r²SCAN predicts that Al4Fe3Mn2 (P-3m1, trigonal) has an elongation of the equilibrium shape of 1, a flatness of the equilibrium shape of 1.04, a share of the equilibrium shape on its main form of face of 38 %, a mean surface energy of the equilibrium shape of 1.78 J/m², a formation energy of a 5 nm particle of -0.043 eV per atom and a sphericity of the equilibrium shape of 0.95.
DD-r2SCANH with spin-orbit coupling gives In27NP26 (F-43m, cubic) a computed band gap of 1.0 eV.
r²SCAN gives the (0 1 0) face of HoRuSi2 (P2_1/m, monoclinic) a surface energy of 1.6 J/m².
r²SCAN predicts that CuPS3Tl (P2_1/c, monoclinic) has a magnetic moment of 0.0 μB per atom.
r²SCAN predicts that the (01-11) face of In2Li7 (P-3m1, trigonal) has a surface energy of 0.6 J/m².
r2SCAN+U gives the (0 1 0) face of triclinic cobalt(II) metavanadate an ionization energy of 7.5 eV.
r2SCAN+U predicts that Cu8Ir8O48Sr15Zn (P1, triclinic) has a largest atomic moment of 1.12 μB, a magnetisation of 0.00 T and a lead of parallel spins over the best other order of -31 meV per magnetic atom.
r²SCAN predicts that Cr3MnV6 (P2_1/m, monoclinic) (spin polarization neglected) has a bulk modulus of 230 GPa.
the study of adsorption in HSE06 (starting from r2SCAN's structures) predicts that the (01-13) surface of Nb5W4 (P-3m1) has an adsorption energy of N by HSE06 of -2.99 eV, an adsorption energy of O by HSE06 of -2.37 eV and an adsorption energy of N less that of O by HSE06 of -0.626 eV.
r2SCAN+rVV10 gives Sc10Se19 (P4_2/n, tetragonal) a formation energy of -1.6 eV per atom.
r2SCAN+rVV10 gives FeNbTe2 (P2_1/c, monoclinic) (spin polarization neglected) a density of 7.45 g/cm³, a cohesive energy of 4.37 eV/atom and a states at Fermi level of 1.112 per eV per atom.
r²SCAN predicts that Ca8Mn3N8 (C2/m, monoclinic) has a formation energy of -1.0 eV per atom.
r²SCAN predicts that Mg2HgTe3 (Cmc21) has a formation energy of -0.8 eV per atom.
r²SCAN gives rock-salt yttrium monoantimonide a mean energy of a set of vacancies of 2.95 eV.
r²SCAN predicts that AgPt5Sc6 (Immm, orthorhombic) has a computed band gap of 0.0 eV.
r²SCAN predicts that Eu3V2O7 (I4/mmm) has a density of 7.61 g/cm³, an energy above competing phases of 5 meV/atom, a cohesive energy of 6.09 eV/atom and a states at Fermi level of 0.94 per eV per atom.
the study of a defect in HSE06 (with r2SCAN's lattice and size correction) predicts that a Cl_O center in ferroelectric orthorhombic zirconium oxide has a defect's donor level by HSE06, below the conduction-band bottom of 0.54 eV, a defect's acceptor level by HSE06, above the valence-band top of 4.99 eV and a defect's deepest level by HSE06, from the nearer band edge of 0.54 eV.
the study of a defect in DD-RSH-CAM (with r2SCAN's lattice and size correction) gives a S_i center in Ba3O7Sr4 (Immm, orthorhombic) a defect's acceptor level by DD-RSH-CAM, above the valence-band top of 3.75 eV and a defect's deepest level by DD-RSH-CAM, from the nearer band edge of 1.57 eV.
r2SCAN+rVV10 gives InTi2W (Fm-3m, cubic) a volume of 17 Å³ per atom.
r²SCAN gives Co4FePr (P-6m2, hexagonal) a density of 8.15 g/cm³, an energy above competing phases of 75 meV/atom and a states at Fermi level of 0.67 per eV per atom.
r²SCAN gives LaSc2Si4 (Immm, orthorhombic) a bulk modulus of 98 GPa.
HSE06 predicts that AsBe2N3 (Cmc2_1, orthorhombic) has a magnetic moment of 0.0 μB per atom.
band alignment in G0W0 (on r2SCAN's bands) predicts that the (110) surface of Pb2Tb2O7 (Fd-3m) (remark: 4f levels left out) has an ionisation energy by G0W0 at the most stable face of 6.94 eV and an electron affinity by G0W0 of 4.44 eV.
r²SCAN gives F2Mg3O12Ta4 (R-3m, rhombohedral) a bulk modulus of 139 GPa.